Within r2SCAN+rVV10, HfCl4 adsorbed on a full inhibitor layer of pyridine (bound by pyridine → C5H4N* + ½ H2; 4.6 per nm²), less one molecule per cell, on bare Mo(110) (1.54 nm² cell) (remark: the inhibitors move aside, over an unknown barrier) is found to have a shortest distance from the molecule's Hf to an inhibitor's C of 2.36 Å, a closest approach of the molecule's Cl to any surface Mo atom of 2.47 Å, a height of the precursor Hf atom above the topmost heavy atom of the undisturbed layer of -0.2 Å and a q_Bader of the adsorbed molecule of -0.49 e. HfCl4 adsorbed on a full inhibitor layer of aniline (bound by aniline + OH* → C6H6N* + H2O; 3.9 per nm²) on amorphous Ta2O5 with 4.7 OH per nm² (1.27 nm² cell) was studied in r2SCAN+rVV10 (remark: one patch of a glass that a learned potential made; the slab has a lower form), where its shortest distance from the molecule's Hf to an inhibitor's C equals 2.81 Å, its height of the precursor Hf atom above the topmost heavy atom of the undisturbed layer equals -0.2 Å and its q_Bader of the adsorbed molecule equals -0.07 e. HfCl4 adsorbed on a full inhibitor layer of benzotriazole (bound by benzotriazole + NH2* → C6H4N3* + NH3; 3.4 per nm²) on a-Si₃N₄ surface bearing 4.3 NH₂ groups and 4.3 NH groups per nm² (1.16 nm² cell) was studied in r2SCAN+rVV10 (remark: one patch of a glass that a learned potential made; the slab has a lower form), where its shortest distance from the molecule's Hf to an inhibitor's C equals 2.93 Å, its height of the precursor Hf atom above the topmost heavy atom of the undisturbed layer equals 0.5 Å and its q_Bader of the adsorbed molecule equals -0.06 e.